With HSEsol, we obtain for Hf₆Ni₂CO (C2/m) (remark: doubtful: it includes the strain energy of another functional's geometry) a mixing energy relative to Hf₃NiC and Hf₃NiO in the Cmcm structure of -27.87 meV atom⁻¹.